Computed values

With GGA-PBEsol, we obtain for orthorhombic Cu2AgPS4 [Pmn2_1] ((001)-plane biaxial strain: +1.6%, cell clamped out of plane) (remark: doubtful) a direction-averaged optical dielectric constant of 9.374 and an orientationally averaged refractive index in the long-wavelength limit of 3.062. Calculations on trigonal ordered Hg0.125Zn0.875Te [P3m1] with GGA-PBEsol yield an electron effective mass of 0.06 m0. Calculations on monoclinic Mg3CaH4As4 [P2] with GGA-PBEsol yield a hole effective mass mh* harmonically averaged over directions of 0.278 m0, a GH of 14.17 GPa, a Young's modulus E in the Hill approximation of 36.01 GPa, a VRH Poisson's ratio of 0.271 and a vL (polycrystal) of 3.776 km s⁻¹. With r²SCAN, we obtain for orthorhombic LiSi2P3 [Imm2] an electron effective mass of 0.32 m0.